Simulation summary

| formula | symmetry | method | result |
|---|---|---|---|
| FrHPo | Amm2 | r2SCAN+rVV10 | average QTAIM charge of Fr 0.75 e; average QTAIM charge of H -0.03 e; average QTAIM charge of Po -0.72 e |
| trigonal Ac2H2SeS | P-3m1 | r²SCAN | average QTAIM charge of Ac 2.03 e; average QTAIM charge of H -0.67 e; average QTAIM charge of Se -1.33 e; average QTAIM charge of S -1.39 e |
| tetragonal CaSc2Ga9 | P4/mmm | r²SCAN | average QTAIM charge of Ca 1.22 e; average QTAIM charge of Sc 1.42 e; average QTAIM charge of Ga -0.45 e |
| CaPd4Si3 | P4/mmm | r²SCAN | average QTAIM charge of Ca 1.42 e; average QTAIM charge of Pd -0.61 e; average QTAIM charge of Si 0.34 e |
| tetragonal HfZr2Zn | P4/mmm | r²SCAN | average QTAIM charge of Hf 0.05 e; average QTAIM charge of Zr 0.54 e; average QTAIM charge of Zn -1.13 e |
| orthorhombic HoNi5Ge3 | Pnma | r²SCAN | average QTAIM charge of Ho 1.64 e; average QTAIM charge of Ni -0.20 e; average QTAIM charge of Ge -0.21 e |
| trigonal PbNi2F6 | P-31m | r2SCAN+U | average QTAIM charge of Pb 1.67 e; average QTAIM charge of Ni 1.49 e; average QTAIM charge of F -0.77 e |
| tetragonal Ti4Ga2AlGe5 | I-4m2 | r²SCAN | average QTAIM charge of Ti 1.26 e; average QTAIM charge of Ga -0.57 e; average QTAIM charge of Al 0.96 e; average QTAIM charge of Ge -0.97 e |
| orthorhombic La2Ni4Al5 | Fmmm | r²SCAN | average QTAIM charge of La 1.41 e; average QTAIM charge of Ni -1.96 e; average QTAIM charge of Al 1.00 e |
| tetragonal Mg6MnFeO8 | P4/mmm | r2SCAN+U | average QTAIM charge of Mg 1.75 e; average QTAIM charge of Mn 1.47 e; average QTAIM charge of Fe 1.39 e; average QTAIM charge of O -1.67 e |
| tetragonal CsEuAg2Te4 | P4mm | r2SCAN+rVV10 | average QTAIM charge of Cs 0.75 e; average QTAIM charge of Ag 0.10 e; average QTAIM charge of Eu 1.43 e; average QTAIM charge of Te -0.59 e |
| cubic Dy4NiGa12 | Im-3m | r²SCAN | average QTAIM charge of Dy 1.41 e; average QTAIM charge of Ni -0.47 e; average QTAIM charge of Ga -0.43 e |
| orthorhombic Mg4In2Ga | Immm | r²SCAN | average QTAIM charge of Mg 1.39 e; average QTAIM charge of In -1.36 e; average QTAIM charge of Ga -2.82 e |
| triclinic C14H10N2NiO4S4 | P-1 | r2SCAN+rVV10 | average QTAIM charge of N -1.38 e; average QTAIM charge of H 0.22 e; average QTAIM charge of Ni 0.56 e; average QTAIM charge of C 0.39 e; average QTAIM charge of O -1.19 e; average QTAIM charge of S -0.16 e |
| orthorhombic CsMgAcF6 | Imma | r²SCAN | average QTAIM charge of Cs 0.93 e; average QTAIM charge of Mg 1.79 e; average QTAIM charge of Ac 2.48 e; average QTAIM charge of F -0.87 e |
| tetragonal caesium perrhenate | I4_1/amd | r²SCAN | average QTAIM charge of Cs 0.93 e; average QTAIM charge of Re 2.90 e; average QTAIM charge of O -0.96 e |